* α-quartz O2Si [P3221, trigonal], complex formed by a magnesium atom occupying a silicon lattice site and an interstitial sodium atom, charge 0, spin 1/2, about C1 symmetry, nucleus: Na with 6 O at 2.19 to 2.46 Å, part of the defect, 2.46 Å from the atom with the most spin: HSE06 hybrid DFT (remark: the isotropic part lacks core polarization) isotropic ²³Na hyperfine coupling a -2.67 MHz, axial ²³Na hyperfine coupling b (A∥ = a + 2b) 0.62 MHz
* rock salt MgO, complex formed by a boron atom occupying a magnesium lattice site and a sodium atom occupying a magnesium lattice site, charge -1, spin 1/2, about Cs symmetry, nucleus: Na with 6 O at 2.17 to 2.23 Å and 1 B at 2.56 Å, part of the defect, 2.56 Å from the atom with the most spin: r2SCAN on HSE06 geometries (remark: the isotropic part lacks core polarization) isotropic ²³Na hyperfine coupling a 9.90 MHz, axial ²³Na hyperfine coupling b (A∥ = a + 2b) 0.55 MHz